Calculated properties

- bcc W(110) / Si-terminated fluorite CoSi2(111) junction, stacking from bottom to top, 12:7 coincidence cell, strain ≤ 1.4%, close-packed rows rotated by 24° from one crystal to the next: PBEsol + Landauer transport (remark: the same calculation in r2SCAN missed its lab check on sharp joins of pure metals; an idealized interface) resistance–area product (RA) 2.13 fΩ m², average reflection probability R for electrons incident from the lower W side 65.7 %, mean electron reflection probability for incidence from the upper CoSi2 63.5 %, Landauer–Büttiker conductance per unit area 0.3027 ×10¹⁵ S/m²
- Ni-site Zn at the [1-10] symmetric tilt Σ3 (112) grain boundary in CsCl-type NiAl, one segregated atom for every 0.80 nm² of boundary: PBEsol (remark: not checked against measurements) solute segregation energy to the energetically preferred site from a substitutional site in bulk NiAl (negative if bound) -0.33 eV
- SiH2(NEt2)2 adsorbed on Si(111), with one H on each top Si atom, molecular adsorbate, areal density 0.65 nm⁻²: ωB97M-V//r²SCAN+rVV10 (remark: not checked against measurements) ΔE_ads (negative means binding) -0.67 eV
- CaRu2As2 in I4/mmm, r2SCAN structure: LAK + Boltzmann transport with a constant mean free path (remark: the same calculation in r2SCAN missed its lab check) ordinary Hall effect (OHE) coefficient in a weak a-axis magnetic field at 295 K (negative for electrons) 2.59 ×10⁻¹⁰ m³/C, ordinary part of the weak-field Hall coefficient at 295 K for H//c (RH < 0 if electron-like) -4.35 ×10⁻¹⁰ m³/C, directionally averaged low-field Hall coefficient R0 at T = 295 K 0.279 ×10⁻¹⁰ m³/C
- Rh in Fm-3m, Cu migration by the vacancy mechanism, path: the lowest for long-range travel, on Rh's site, paired with a vacancy of Rh: RPBE migration energy ΔEm 1.53 eV
- bare RuAl(110), Mg atom (bonded to 4 C, and to 2 Ru of the surface) of intact adsorbed MgCp2, coverage 1.00 per nm²: r²SCAN ΔSCF on r²SCAN+rVV10 geometries (remark: its lab check passed, but had no case like this; partly dissociated, with a bond stretched by over 18%; its calibration, in a metal, may not carry over; at best metastable, as a reacted form is lower) binding energy Eb of the magnesium 2p3/2 level with respect to the Fermi energy after calibration to one experimental line 50.24 eV
- gas-phase reaction Al(iPr-amd)I2 → Al(CH3)I2 + CH3CH(CH3)NC(CH3)NCHCH3, iPr-amd: N,N'-diisopropylacetamidinate: RPBE//PBE0-D3(BJ) (remark: the same calculation in ωB97M-V missed its lab check on main-group barriers; a bond opens before this saddle, over an unknown barrier) enthalpy barrier at 298 K for one step 257.6 kJ/mol
- NH2-covered Si-terminated C54-TiSi2(111), surface cell area 1.36 nm²: rev-vdW-DF2 (remark: the surface itself rearranges) work function of the adsorbate-covered surface at 2.9 per nm² 3.50 eV, mean net charge per adsorbate from Bader analysis, coverage 2.9 per nm² -0.75 e, work function of the adsorbate-covered surface at 5.9 per nm² 2.78 eV, mean net charge per adsorbate from Bader analysis, coverage 5.9 per nm² -0.77 e, work function of the adsorbate-covered surface at 10.3 per nm² 2.35 eV, mean net charge per adsorbate from Bader analysis, coverage 10.3 per nm² -0.77 e